DFT results

With r2SCAN meta-GGA, we obtain for orthorhombic YCuP₂ (Fmm2) a unscreened plasma energy of free electrons of 3.52 eV, a least unscreened plasma energy over polarisations of 1.29 eV, a lowest plasmon of 17.58 eV, a sunlight absorbed by an opaque piece of 55 %, a daylight through a 10 nm film of 31 % and a width of hyperbolic range of 0.59 eV.
Calculations on orthorhombic ZrAu₃ (Pmmn) with r2SCAN meta-GGA yield a unscreened plasma energy of free electrons of 4.41 eV, a least unscreened plasma energy over polarisations of 3.63 eV, a lowest plasmon of 11.94 eV, a sunlight absorbed by an opaque piece of 45 %, a daylight through a 10 nm film of 27 % and a width of hyperbolic range of 0.00 eV.
Calculations on orthorhombic K₃Au₅In (Imma) with r2SCAN meta-GGA yield a unscreened plasma energy of free electrons of 2.70 eV, a least unscreened plasma energy over polarisations of 2.25 eV, a plasmonic quality −ε1/ε2 at 633 nm of 0.09, a sunlight absorbed by an opaque piece of 46 %, a daylight through a 10 nm film of 30 % and a width of hyperbolic range of 0.00 eV.
With r²SCAN+rVV10, we obtain for Ba2RhAuN (P4/mmm) a unscreened plasma energy of free electrons of 4.33 eV, a least unscreened plasma energy over polarisations of 3.27 eV, a lowest plasmon of 10.41 eV, a sunlight absorbed by an opaque piece of 53 %, a daylight through a 10 nm film of 45 % and a width of hyperbolic range of 0.22 eV.